r2SCAN on HSE06 geometries run on c-boron nitride, B monovacancy neighboring interstitial H, defect charge 0, total spin 1, approximate point group C3v finished: net spin on all the B atoms = -0.05 electrons, net spin on all the H atoms = 0.03 electrons, net spin on all the N atoms = 2.02 electrons